DFT results

VRuAs in #62
functional: DFT-PBEsol
net magnetic moment μ: 0.00 Bohr magnetons per atom

CaTiSe2 in #166
functional: DFT-r2SCAN
ΔE_f: -1.71 eV per atom

LiZn2ScS4 in #164, temperature: 1200
functional: PET-MAD, by classical dynamics
mean linear thermal expansion coefficient from 300 to 1200 K by molecular dynamics with a universal interatomic potential: 16.9 ×10⁻⁶ K⁻¹

KNa2LiGe2Si2 in Pnma, (001) surface
functional: DFT-r2SCAN
ionization energy: 3.26 eV

B1 LiBr(100) slab
functional: DFT-r2SCAN
surface energy: 0.16 J m⁻²

Ti3W4C5(01-15) slab in #166
functional: DFT-r2SCAN
surface energy: 2.74 J m⁻²

ZrIBr in #157
functional: a fit to the RPA's screening (on r2SCAN's bands)
screening parameter: 1.21 Å⁻¹

Yb2Si in Fm-3m
functional: DFT-HSE06
theoretical E_g (direct): 0.33 eV

NiMnAl2O6 in #146
functional: DFT-HSE06
remark: the magnetic order is undecided
net magnetic moment μ: 0.10 Bohr magnetons per atom

MgAl2(AsO4)2(OH)2·8H2O in P-1
functional: DFT-r2SCAN
shear modulus: 32 GPa
Young's modulus: 82 GPa

Y2Si in #38
functional: DFT-r2SCAN
remark: the magnetic order is undecided
net magnetic moment μ: 0.17 Bohr magnetons per atom

KCo(CO3)2 in #148
functional: r2SCAN+U
D_calc: 3.16 g/cm^3

Fe2TiO4 in #12
functional: r2SCAN+U
max. atomic moment: 3.48 μB
magnetisation μ_0M: 1.20 T
min(E_non-FM) − E_FM: 1 meV per magnetic atom
experiment: Fe2TiO4 (phase not stated): ordered moment 4.2 μB (for Fe, 4.2 K); Fe2TiO4 (spinel, Fd-3m): saturation moment per atom 0.0514 μB

Ni2NbSi in Cmcm
functional: DFT-r2SCAN
net magnetic moment μ: 0.00 Bohr magnetons per atom

CrHfTiO7 in #147
functional: r2SCAN+rVV10
ΔE_f: -2.73 eV per atom

Ca2SnS4 in #227
functional: r2SCAN+rVV10
net magnetic moment μ: 0.00 Bohr magnetons per atom

NdInVN3 in #63
functional: DFT-r2SCAN
remark: 4f levels left out
theoretical band gap: 0.00 eV

Co6PdPt in #225
functional: DFT-PBEsol
volume: 11.7 Å3/atom

ZrNbAl in #38
functional: DFT-r2SCAN
D_calc: 6.27 g/cm^3
energy above the convex hull of competing phases: 32 meV atom⁻¹
E_coh: 5.59 eV per atom
density of states at the Fermi level: 0.93 per eV per atom

Y2ZnRuO6 in #47
functional: DFT-r2SCAN
D_calc: 6.09 g/cm^3
energy above the convex hull of competing phases: 236 meV atom⁻¹
E_coh: 5.72 eV per atom

Ca2Cu3Mn3Ti2Tc6O24 in P2
functional: r2SCAN+U
net magnetic moment μ: 0.20 Bohr magnetons per atom

SrGa2GeSiO8 in P-1
functional: DFT-r2SCAN
shear modulus: 21 GPa
Young's modulus: 59 GPa

BaNb5O8 in P4/m
functional: r2SCAN+DMFT at 600 K, paramagnetic
DMFT mass enhancement 1/Z: 1.10
γ per formula unit (DMFT): 4.9 mJ/(mol K²)
instantaneous local moment (DFT+DMFT): 1.53 μB
long-lived local magnetic moment (DMFT): 0.07 μB
charge gap of the paramagnetic DMFT solution: 0.0 eV

BaZn3O4 in #121
functional: DFT-r2SCAN
ΔE_f: -1.83 eV per atom

Cu2GeSb2S6 in #5
functional: optB86b-vdW
ΔE_f: -0.27 eV per atom

NaScTe2 in #166
functional: r2SCAN+rVV10
energy of decomposition releasing solid tellurium: 2.52 eV per Te atom
relative mass loss Δm/m_0 for the first Te removal step: 19.7 %

CaYMnZrO6 in #9
functional: DFT-r2SCAN
volume: 12.3 Å3/atom

TiSe2 in #160, element: Mg
functional: r2SCAN+rVV10
theoretical specific capacity for magnesium insertion: 84 mAh/g

ordered Cs2.5K0.5CdO5N in #2
functional: DFT-r2SCAN
D_calc: 4.39 g/cm^3
energy above the convex hull of competing phases: 36 meV atom⁻¹
E_coh: 3.35 eV per atom

Sm4EuNi3C in #47
functional: DFT-r2SCAN
D_calc: 7.20 g/cm^3
energy above the convex hull of competing phases: 106 meV atom⁻¹
density of states at the Fermi level: 0.59 per eV per atom

Mo2O3 in #167
functional: r2SCAN+U
theoretical E_g (direct): 2.76 eV

MnFe4N5 in Imm2
functional: DFT-r2SCAN
max. atomic moment: 3.15 μB
magnetisation μ_0M: 0.00 T
unsigned degree of spin polarisation at E_F: 0.00 %
min(E_non-FM) − E_FM: -227.8 meV per magnetic atom